Computed values

r²SCAN gives SnW2O8 in P2/c, monoclinic a root-mean-square displacement of oxygen atoms along a at 298 K of 0.084 Å, a √⟨u_b²⟩ of O at 298 K of 0.082 Å and an rms displacement of O along c at 298 K of 0.085 Å.
r2SCAN+rVV10 predicts that SnSO4 in Pnma has a root-mean-square displacement of oxygen atoms along a at 298 K of 0.152 Å, a √⟨u_b²⟩ of O at 298 K of 0.141 Å and an rms displacement of O along c at 298 K of 0.147 Å.
r²SCAN gives MgInF5 in C2/c, monoclinic a root-mean-square displacement of fluorine atoms along a at 298 K of 0.120 Å, a √⟨u_b²⟩ of F at 298 K of 0.120 Å and an rms displacement of F along c at 298 K of 0.125 Å.
r2SCAN+rVV10 predicts that Cs2SrCd2Te4 in C2/m has a root-mean-square displacement of cesium atoms along a at 298 K of 0.161 Å, a √⟨u_b²⟩ of Cs at 298 K of 0.160 Å, an rms displacement of Cs along c at 298 K of 0.159 Å, a root-mean-square displacement of strontium atoms along a at 298 K of 0.125 Å, a √⟨u_b²⟩ of Sr at 298 K of 0.116 Å and an rms displacement of Sr along c at 298 K of 0.130 Å.
r²SCAN predicts that ZnGaAsS in R3m has an rms displacement of Zn along c at 298 K of 0.098 Å, a root mean square atomic displacement (Zn, ⊥ c, 298 K) of 0.109 Å, an rms displacement of Ga along c at 298 K of 0.094 Å, a root mean square atomic displacement (Ga, ⊥ c, 298 K) of 0.090 Å, an rms displacement of As along c at 298 K of 0.086 Å and a root mean square atomic displacement (As, ⊥ c, 298 K) of 0.085 Å.
r²SCAN gives Ca2ScVO6 in P21/c a root-mean-square displacement of vanadium atoms along a at 298 K of 0.071 Å, a √⟨u_b²⟩ of V at 298 K of 0.072 Å, an rms displacement of V along c at 298 K of 0.070 Å, a root-mean-square displacement of oxygen atoms along a at 298 K of 0.080 Å, a √⟨u_b²⟩ of O at 298 K of 0.081 Å and an rms displacement of O along c at 298 K of 0.081 Å.
r²SCAN predicts that urusovite CuAlO(AsO4) has a root-mean-square displacement of copper atoms along a at 298 K of 0.093 Å, a √⟨u_b²⟩ of Cu at 298 K of 0.072 Å, an rms displacement of Cu along c at 298 K of 0.098 Å, a root-mean-square displacement of aluminum atoms along a at 298 K of 0.077 Å, a √⟨u_b²⟩ of Al at 298 K of 0.074 Å and an rms displacement of Al along c at 298 K of 0.074 Å.
r2SCAN+U predicts that BaSr2CoO5 in I4/mcm, tetragonal has an rms displacement of Ba along c at 298 K of 0.094 Å, a root mean square atomic displacement (Ba, ⊥ c, 298 K) of 0.085 Å, an rms displacement of Sr along c at 298 K of 0.081 Å, a root mean square atomic displacement (Sr, ⊥ c, 298 K) of 0.081 Å, an rms displacement of Co along c at 298 K of 0.063 Å and a root mean square atomic displacement (Co, ⊥ c, 298 K) of 0.073 Å.